YRuZn<sub>4</sub> in F-43m / DFT (r2SCAN) / formation enthalpy: -0.3 eV per atom
La<sub>4</sub>IrAsS<sub>2</sub> in P2/m / r²SCAN+rVV10 / electric field gradient V<sub>zz</sub> at As: -3.32 ×10²¹ V/m² / η<sub>Q</sub>(As): 0.93 / absolute value of the nuclear quadrupole coupling constant of arsenic: 24.9 MHz / highest zero-field quadrupole resonance frequency of the As nuclei: 14.1 MHz
Tb<sub>5</sub>NiPb<sub>3</sub> in P6<sub>3</sub>/mcm / DFT (r2SCAN) / average imaginary part of the interband relative permittivity (800–2500 nm): 28
Ni<sub>4</sub>Al in Imma / DFT (r2SCAN) / formation enthalpy: -0.3 eV per atom
NaAm<sub>3</sub>Ti<sub>2</sub>Sb<sub>2</sub>O<sub>14</sub> in C2/m / DFT (r2SCAN) / N<sub>V</sub> (300 K): 1.4e+20 per cm³ / splitting between the top valence band and the next same-spin band: 0.00 eV / energy spacing ΔE between the α- and β-spin valence-band tops: 2.63 eV
ZrTiZn<sub>17</sub> in R3m / DFT (r2SCAN) / magnetization M: 0.0 μ_B/atom
K3SrAm2O6 in C2/m / DFT (r2SCAN) / mean atoms-in-molecules (AIM) basin volume for K: 19.4 Å3 / mean atoms-in-molecules (AIM) basin volume for Sr: 16.9 Å3 / mean atoms-in-molecules (AIM) basin volume for Am: 17.5 Å3 / mean atoms-in-molecules (AIM) basin volume for O: 16.2 Å3
Ti<sub>3</sub>Pt<sub>2</sub>Zn in Pmma / DFT (r2SCAN) / mean atoms-in-molecules (AIM) basin volume for Ti: 10.4 Å3 / mean atoms-in-molecules (AIM) basin volume for Pt: 22.2 Å3 / mean atoms-in-molecules (AIM) basin volume for Zn: 16.4 Å3
Sc<sub>3</sub>RhO<sub>6</sub> in R-3 / DFT (r2SCAN) / dE_g/dP: 10.4 meV/GPa / computed volumetric deformation potential of the energy gap: -2.01 eV / computed slope of the minimum direct gap vs. ln(V/V<sub>0</sub>): -2.01 eV / incompressibility K: 194 GPa
Y<sub>2</sub>GaSi<sub>2</sub> in Immm / DFT (r2SCAN) / Re ε<sub>r</sub> at 633 nm wavelength: 3.1 / imaginary dielectric function ε<sub>2</sub>(633 nm): 21
C<sub>10</sub>H<sub>12</sub>AgF<sub>4</sub>N<sub>2</sub>NbO<sub>3</sub> in Cmme / r²SCAN+rVV10 / mean atoms-in-molecules (AIM) charge on Ag: 0.66 e / mean atoms-in-molecules (AIM) charge on Nb: 3.04 e / mean atoms-in-molecules (AIM) charge on C: 0.20 e / mean atoms-in-molecules (AIM) charge on O: -1.17 e / mean atoms-in-molecules (AIM) charge on N: -1.30 e / mean atoms-in-molecules (AIM) charge on H: 0.27 e
Na<sub>2</sub>AgScCl<sub>6</sub> in R3 / r²SCAN+rVV10 / formation enthalpy: -2.0 eV per atom
Sr<sub>3</sub>MnSn<sub>2</sub>O<sub>9</sub> in P-3m1 / r²SCAN+U / volume per atom: 13 A^3/atom
NbPo<sub>2</sub> in R3m / r²SCAN+rVV10 / mean atoms-in-molecules (AIM) basin volume for Nb: 17.5 Å3 / mean atoms-in-molecules (AIM) basin volume for Po: 36.5 Å3
NiRhZnGa in F-43m / DFT (r2SCAN) / occupation n_4s per Ga atom: 1.2 / E<sub>F</sub>-referenced center of mass of the occupied Ga 4s partial DOS: -7.91 eV / occupation n_4p per Ga atom: 2.6 / E<sub>F</sub>-referenced center of mass of the occupied Ga 4p partial DOS: -4.45 eV
Ti<sub>4</sub>CuSi<sub>4</sub> in C2/m / DFT (r2SCAN) / formation enthalpy: -0.7 eV per atom
MgV<sub>2</sub>O<sub>2</sub>(BO<sub>3</sub>) in Pbam / r²SCAN+U / ratio of bulk modulus to shear modulus: 1.94 / longitudinal sound velocity: 8.49 km s⁻¹ / shear sound velocity: 4.69 km s⁻¹ / average sound velocity: 5.23 km s⁻¹ / Debye temperature T<sub>D</sub>: 730 K / minimum lattice thermal conductivity: 2.2 W/m-K
CsGd<sub>2</sub>CuSeS<sub>3</sub> in Cmcm / r²SCAN+rVV10 / mean atoms-in-molecules (AIM) charge on Cs: 0.78 e / mean atoms-in-molecules (AIM) charge on Gd: 1.89 e / mean atoms-in-molecules (AIM) charge on Cu: 0.46 e / mean atoms-in-molecules (AIM) charge on Se: -1.33 e / mean atoms-in-molecules (AIM) charge on S: -1.23 e
Rb<sub>2</sub>Li<sub>4</sub>BiSb in Pmm2 / r²SCAN+rVV10 / occupation n_5s per Sb atom: 1.7 / Sb 5s-band center vs. VBM (occupied states): -8.24 eV / occupation n_5p per Sb atom: 4.9 / Sb 5p-band center vs. VBM (occupied states): -1.34 eV
LaPdAuSn in P-3m1 / DFT (r2SCAN) / wavelength of the dip in reflectivity: 680 nm / minimum reflectance of the dip: 38 %
Mn2Pd9Au in P4/mmm / DFT (r2SCAN) / volume per atom: 15 A^3/atom
NaLiHfCl<sub>6</sub> in P-31c / r²SCAN+rVV10 / electron DOS effective mass: 14 m0 / effective density of states in the conduction band at 300 K: 1.4e+21 per cm³ / energy difference between the first and second conduction bands: 0.00 eV / m<sub>h</sub>*: 4.3 m0 / density-of-states mass m<sub>d</sub>* for holes: 11 m0 / N<sub>V</sub> (300 K): 9.3e+20 per cm³
EuSbF<sub>8</sub> in P2<sub>1</sub>/m / DFT (r2SCAN) / formation enthalpy: -3.1 eV per atom
NaInZrBr<sub>6</sub> in P-31c / r²SCAN+rVV10 / occupation n_5s per In atom: 1.9 / In 5s-band center vs. VBM (occupied states): -2.50 eV / occupation n_5p per In atom: 0.8 / occupation n_4d per Zr atom: 2.5 / occupation n_4p per Br atom: 5.4 / Br 4p-band center vs. VBM (occupied states): -2.79 eV